Calculated properties

Within hybrid DFT (HSE06), orthorhombic Ag<sub>2</sub>InAsSe<sub>4</sub> in No. 39 is found to have a mass per unit volume of 5.400 g cm⁻³, an average distance from each atom to its closest neighbor of 2.526 angstrom, a length of lattice vector a of 8.354 angstrom, a unit-cell edge length b of 8.186 angstrom, a cell parameter along the c axis of 12.97 angstrom and a mean As–neighbor distance (4 nearest neighbors) of 2.604 angstrom. Within HISS, a (100)-oriented film of BaSr<sub>8</sub>Ca<sub>4</sub> (about 7 Å thick (on the ordered crystal's own axes), with Li for the outermost Ca) is found to have a workfunction of 2.57 eV. a (11-20)-oriented trigonal TaTi<sub>2</sub>O<sub>6</sub> surface in No. 162 (5.0 Å film) was studied in PBEsol+SOC, where its net magnetic moment μ equals 0.11 μB/atom. a (100)-oriented monoclinic HfNb<sub>2</sub>Sn surface in No. 11 (4.2 Å film) was studied in DFT (PBEsol), where its DOS near E<sub>F</sub> (about ±0.2 eV) equals 1.306 states/eV per atom. a (100)-oriented orthorhombic WRh<sub>3</sub> surface in No. 59 (10.8 Å film) was studied in DFT (r2SCAN), where its surface energy equals 2.64 J/m². a (110)-oriented tetragonal Ta<sub>5</sub>Fe surface in No. 123 (4.5 Å film) was studied in DFT (PBEsol), where its surface energy equals 2.65 J/m². tetragonal KInTe<sub>2</sub> in No. 122 was studied in DFT (r2SCAN) (remark: doubtful: the cell is unstable against strain in DFT), where its elastic modulus C<sub>11</sub> equals 41.55 GPa, its elastic modulus C<sub>12</sub> equals 17.03 GPa, its elastic modulus C<sub>13</sub> equals 12.70 GPa, its elastic modulus C<sub>33</sub> equals 12.82 GPa and its elastic modulus C<sub>44</sub> equals 7.11 GPa. W substituting for Ta in monoclinic LaTaO4 in P21/c (1 in 4) was studied in DFT (PBEsol) (remark: doubtful), where its total spin magnetic moment of the cell equals 0.164 Bohr magnetons and its maximum local spin moment equals 0.083 Bohr magnetons. tetragonal ZrTi<sub>2</sub>Mo in No. 123 was studied in mBEEF, where its DOS near E<sub>F</sub> (about ±0.4 eV) equals 1.412 states/eV per atom. a (010)-oriented monoclinic CoCu<sub>4</sub>Al<sub>5</sub> surface in No. 12 (8.0 Å film) was studied in DFT (LDA) (remark: doubtful), where its DOS near E<sub>F</sub> (about ±0.2 eV) equals 0.468 states/eV per atom. Within DFT (r2SCAN), Sr2AuN (11-20) in R3m, rhombohedral (7.6 Å film) is found to have a calculated smallest direct gap of 0.429 eV. Within DFT (LDA), the Na<sub>Ba</sub> defect (site 2 of 3) in 6H-Ba<sub>4</sub>Ta<sub>2</sub>O<sub>9</sub> in No. 176 (1 in 8) (remark: doubtful) is found to have a total spin magnetic moment of the cell of 1 Bohr magnetons and a maximum local spin moment of 0.109 Bohr magnetons. Within DFT (PBEsol), a (001)-oriented orthorhombic Ir<sub>2</sub>Si surface in No. 62 (7.6 Å film) is found to have a surface energy of 2.33 J/m². Within HSEsol, a (010)-oriented monoclinic MgCd<sub>3</sub>SSe<sub>3</sub> surface in No. 8 (4.2 Å film) is found to have a calculated smallest direct gap of 3.293 eV. orthorhombic ScFeIn<sub>5</sub> in No. 47 was studied in HISS, where its DOS near E<sub>F</sub> (about ±0.4 eV) equals 0.278 states/eV per atom and its maximum local spin moment equals 2.925 Bohr magnetons. The Ag<sub>i</sub><sup>0</sup> defect in trigonal ZrAgAl in No. 157 (27-atom cell, from the pure elements) was studied in MACE-MPA-0 (machine-learned potential), where its E<sub>form</sub> equals 1.77 eV.